1. wurtzite ZnO (P63mc), Ti on Zn's site: r2SCAN QTAIM charge of the Ti atom with the defect in the +2 charge state 2.24 e
2. amorphous In-Ga-Zn-O (In:Ga:Zn = 2:1:1), O atom (neighbours Ga at 1.83 Å (which has 4 O), Zn at 2.04 Å (4 O), In at 2.13 Å (5 O), Zn at 2.32 Å (4 O); 2.01 Å from the defect) at an O vacancy (charge +2; the missing O was bonded to 1 In, 1 Ga and 2 Zn; nearest metals Zn at 1.9 Å, In at 2.4 Å, Zn at 2.8 Å, Ga at 2.8 Å and Ga at 3.6 Å): LAK ΔSCF on r²SCAN geometries (remark: not checked against measurements; a learned potential made the glass; includes a lasting rearrangement of the glass; without the cell's charged background, about 0.2 eV higher per unit of positive charge) oxygen 1s core-level binding energy minus its mean value in the film without defects 0.83 eV
3. SiOCH, modeled as methylated amorphous SiO₂ with 2.8 Si-CH₃ and 1.4 OH per nm², bis(ethylcyclopentadienyl)ruthenium adsorbed on a full inhibitor layer of 1,3-dimethylimidazol-2-ylidene (bound by IMe + H* → C5H9N2*; 0.7 per nm²), surface cell area 1.45 nm², p = 10 Pa: transition-state theory on rev-vdW-DF2//r²SCAN+rVV10 (remark: not checked against measurements; one patch of a glass that a learned potential made; the slab may have a lower form; with estimated vibrations) base-10 logarithm of the equilibrium fractional coverage of the intact adsorbate at 250 °C, without reactions -7.1
4. gaseous W(NMe2)⁻, anion of: (dimethylamido)tungsten: ωB97M-V//ωB97X-D3(BJ) ground-state multiplicity 5
5. gaseous MoO2(OiPr), name: isopropoxodioxomolybdenum: ωB97M-V//ωB97X-D3(BJ) Mo 4d contribution to the hole orbital after ionisation without geometry relaxation 56 %, O 2p contribution to the hole orbital after ionisation without geometry relaxation 20 %, Mo 5s contribution to the hole orbital after ionisation without geometry relaxation 19 %, proportion of the orbital vacated on vertical ionisation lying outside the occupied shells of the free atoms 6 %, RMS radius of the orbital vacated by vertical ionization 1.4 Å
6. one palladium atom incorporated on the aluminum sublattice of Al₃Sc at 4.9 Å below the Al/Sc-terminated (111) face: rev-vdW-DF2 Pd z-coordinate relative to the top atoms of the clean slab (positive towards vacuum) -4.92 Å, Δr(Pd) relative to the lattice site 0.04 Å, shortest Pd–Al distance 2.79 Å, shortest Pd–Sc distance 2.96 Å, Bader net atomic charge Q(Pd) -1.72 e, maximum displacement of the host atoms 0.11 Å
7. monoclinic HfO₂ (P2₁/c, No. 14), Cu_Hf, lowest-energy structure taken separately for each charge: DD-r²SCAN (remark: not checked against measurements) minimum eigenvalue of the elastic dipole tensor P(q = -3), electron chemical potential at the VBM (positive for a defect that expands the host) 6.5 eV, elastic dipole P_mid (intermediate eigenvalue, positive for outward expansion of the crystal), charge -3, EF = VBM 7.5 eV, most positive principal value of the elastic dipole tensor for charge state -3, Fermi level pinned at the VBM (positive for an expansive defect) 19.7 eV
8. fcc Cu symmetric tilt Σ5 (210)/[001] GB with Mg solute, substitutional at a Cu site 1.1 Å from the GB plane, one solute per 0.86 nm²: r2SCAN (remark: this method missed its lab check) segregation energy from substitutional solution in bulk copper (negative when the solute is bound) -0.01 eV
9. the reaction CH3NCH2* → CH3NCH* + H* on W(110): harmonic transition-state theory on RPBE//rev-vdW-DF2 log₁₀ of the forward rate constant kf (s⁻¹) at 200 °C 11.0, log₁₀ of the forward rate constant kf (s⁻¹) at 300 °C 11.4, log₁₀ of the forward rate constant kf (s⁻¹) at 400 °C 11.7, log10(k_rev/s⁻¹) at 300 °C, per site at unit coverages 4.5, log10 of the reactive sticking probability at 300 °C 0.0
10. isolated slab with 6 metal-atom layers built from bulk ferroelectric Pca21 ZrO₂ in the (100) orientation, polar along c, each face carrying 1 HF per 26 Å² surface cell: HSE06 on r²SCAN+rVV10 geometries (remark: not checked against measurements; sensitive to the arrangement of H) magnitude of the vacuum-level step across the film 0.00 eV, ΔIP vs. bare film (bulk VBM reference, mean of both surfaces) 0.24 eV
11. decomposition of adsorbed HCN to adsorbed CH and adsorbed N on silicon-terminated HfSi(210) (indexed with b < c < a): harmonic transition-state theory on rev-vdW-DF2 (remark: this method missed its lab check on barriers) log₁₀ of the forward rate constant kf (s⁻¹) at 200 °C 5.2, log₁₀ of the forward rate constant kf (s⁻¹) at 300 °C 6.6, log₁₀ of the forward rate constant kf (s⁻¹) at 400 °C 7.6, log10(k_rev/s⁻¹) at 300 °C, per site at unit coverages -1.4, log10 of the reactive sticking probability at 300 °C 0.0
12. gas-phase dissociative electron attachment e⁻ + AlCl3(NHMe2) → AlCl2(NHMe2)⁻ + Cl: r²SCAN-D4//ωB97X-D3(BJ) (remark: not checked against measurements) thermochemical threshold Eth(0 K) 4.18 eV